DFT results

| Crystal | Functional | Remark | Result |
|---|---|---|---|
| Fm-3m LaMg3(110) on I-43m Li3NbO4(110) | r²SCAN+rVV10 | this method failed a lab check: work of separation | interface separation energy 1.01 J/m² |
| film of GaN (110) (F-43m) on Sr2Nb2O7 (010) (Cmc21) | r²SCAN+rVV10 | - | interface separation energy 0.80 J/m²; minimum atom–atom distance between film and substrate 1.98 Å; interfacial dipole energy 0.45 eV |
| P21/c LaVO4(010) on Fm-3m CaF2(111) | r²SCAN+rVV10 | - | interface separation energy 0.54 J/m²; minimum atom–atom distance between film and substrate 2.36 Å; interfacial dipole energy 0.25 eV |
| film of Ge (110) (Fd-3m) on CdS (110) (F-43m) | r²SCAN+rVV10 | - | interface separation work (W_sep) 1.48 J/m²; d_min across the interface 2.35 Å; dipole at the interface -0.03 eV |